Computed values

At the DFT-HSE06 level, Mn on Zn's site in ZnInGaO4 (space group R3m) (ordered model, charge +3, 2 unpaired electrons) (remark: its small supercell probably lowers the symmetry) shows an on-site force constant of Mn along the softest direction of 24.3 eV/Å², an on-site IFC of Mn (intermediate axis) of 46.5 eV/Å² and an on-site spring constant k$_{max}$ of manganese in the direction of greatest stiffness of 46.6 eV/Å².